When an isolated neutral Mo–Ru atom pair (head-on impact, CM-frame energies, lowest electronic state obtained) is calculated with scalar-relativistic Hartree-Fock (remark: not checked against measurements), the minimum interatomic separation R_min in a collision at 10 eV is 1.599 Å, the minimum interatomic separation R_min in a collision at 30 eV is 1.363 Å, the minimum interatomic separation R_min in a collision at 100 eV is 1.122 Å, the minimum interatomic separation R_min in a collision at 300 eV is 0.907 Å, the minimum interatomic separation R_min in a collision at 1000 eV is 0.680 Å and the minimum interatomic separation R_min in a collision at 3000 eV is 0.4817 Å.